Calculated properties

| compound | space group | system | functional | result |
|---|---|---|---|---|
| B$_{2}$PN | - | 2D sheet, +3% biaxial strain in its plane | r2SCAN | lowest optical phonon frequency at Γ (imaginary shown as negative) 159.8 cm⁻¹ |
| TiZrGe$_{2}$ | P-6m2 | - | PBEsol | lowest optical phonon frequency at Γ (imaginary shown as negative) 76.00 cm⁻¹ |
| K2TaSbO6 | Fm-3m | - | PBEsol | lowest optical phonon frequency at Γ (imaginary shown as negative) 137.9 cm⁻¹; average electronic part of the relative permittivity 4.590; zero-frequency electronic refractive index (directional average) 2.142; birefringence (n$_{e}$ − n$_{o}$) 0.000 |
| SrSnO$_{3}$ | Imma | -4.5% biaxial strain in the (001) plane, other dimensions held | PET-OMat-S (machine-learned potential) | lowest optical phonon frequency at Γ (imaginary shown as negative) 105.8 cm⁻¹ |
| Ag$_{3}$Cu$_{3}$Sn$_{2}$ | Pmm2 | - | LDA | lowest optical phonon frequency at Γ (imaginary shown as negative) 57.82 cm⁻¹ |
| tetragonal SnO | - | -2.25% biaxial strain in the (001) plane, other dimensions held | PBE+D3(BJ) | lowest optical phonon frequency at Γ (imaginary shown as negative) 115.9 cm⁻¹ |
| K$_{2}$NiO$_{2}$ | I4/mmm | -2% biaxial strain in the (001) plane | PET-OMat-S (machine-learned potential) | lowest optical phonon frequency at Γ (imaginary shown as negative) 95.44 cm⁻¹ |
| TaS$_{2}$ | - | 2D sheet | PET-OMAD-S (machine-learned potential) | lowest optical phonon frequency at Γ (imaginary shown as negative) 237.9 cm⁻¹ |
| ScZnInO$_{4}$ | R3m | +3% biaxial strain in the (0001) plane | PBEsol | lowest optical phonon frequency at Γ (imaginary shown as negative) 82.26 cm⁻¹; average electronic part of the relative permittivity 4.791; zero-frequency electronic refractive index (directional average) 2.189 |
| SnMoS$_{4}$ | P-6m2 | +4.5% uniaxial strain along [0001] | PET-OMat-S+D3(BJ) (machine-learned potential) | lowest optical phonon frequency at Γ (imaginary shown as negative) 21.11 cm⁻¹ |
| NiCu$_{2}$ | I4/mmm | -0.8% biaxial strain in the (001) plane | MEAM (force field) | lowest optical phonon frequency at Γ (imaginary shown as negative) 137.9 cm⁻¹ |
| rutile WO$_{2}$ | - | - | LDA | lowest optical phonon frequency at Γ (imaginary shown as negative) 127.5 cm⁻¹ |